{"formula": "a-InGaZnO₄", "case": "In atom (bonded to 5 O and 1 H; to 6 O without the defect; 2.06 Å from the defect) (the higher in coupling of 2 such) at an O vacancy holding two H (charge 0; as two H on metals; the missing O was bonded to 3 In and 1 Ga; nearest metals Ga at 1.7 Å, In at 2.1 Å, In at 2.3 Å, In at 2.6 Å and Zn at 3.4 Å)", "xc": "r2SCAN", "remark": "such values missed their lab check, which had only other elements; a learned potential made the glass; the sign means little, as η is near 1", "QCC C_Q for In-115 [MHz]": 109, "asymmetry parameter of the nuclear quadrupole interaction": 0.95}
{"formula": "non-crystalline In–Ga–Zn oxide with [In]:[Ga]:[Zn] = 2:1:1", "case": "In atom (bonded to 6 O; 3.69 Å from the defect) at interstitial H (charge -1; as H on metal; nearest metals Ga at 1.6 Å, In at 2.1 Å, Ga at 2.9 Å, Ga at 3.3 Å and Ga at 3.7 Å)", "xc": "r2SCAN", "remark": "such values missed their lab check, which had only other elements; a learned potential made the glass; usually not the lowest form at this charge; includes a lasting rearrangement of the glass; the sign means little, as η is near 1", "QCC C_Q for In-115 [MHz]": 74, "asymmetry parameter of the nuclear quadrupole interaction": 0.99}